At the SevenNet-0 (machine-learned potential) level, Cr3BP [Cmcm] (remark: doubtful: it relaxed to a cell whose proportions differ from the given one's by over 8%) shows a Voigt–Reuss–Hill shear modulus of 57.21 GPa, a VRH-averaged elastic modulus E of 157.2 GPa, a polycrystalline Poisson's ratio ν (Hill average) of 0.374, a longitudinal sound speed in the polycrystalline material of 6.681 km/s, a transverse elastic wave velocity in the polycrystal of 2.997 km/s and a Debye temperature from elastic constants of 462.4 K. According to r2SCAN, LaInGeN2O2 [P3m1] has a ρ of 5.628 g cm⁻³, a mean distance to the closest neighbouring atom of 2.022 Å, a lattice parameter along the a axis of 3.785 Å, a lattice constant c of 9.191 Å and an average nearest-neighbor distance at the 7-coordinate In site of 2.368 Å.